DFT results

We ran HSE on the Mg–H complex (Mg_Ga–H_i) in gallium arsenide (GaAs) (charge -1, spin 1/2, about Cs symmetry, nucleus: As with 4 Ga at 2.44 to 2.46 Å, 5.73 Å from the atom with the most spin) (remark: this charge is never the stable one; not fully relaxed) and found that its ⁷⁵As NQCC is -7.27 MHz, its quadrupolar asymmetry parameter ηQ is 0.24, its Voronoi atomic spin population ρ is 0.063 electrons, its s-orbital spin population in the atom's PAW sphere is 0.009 electrons, its p-orbital spin population in the atom's PAW sphere is 0.022 electrons and its atomic d spin population ρd (PAW sphere) is 0.002 electrons.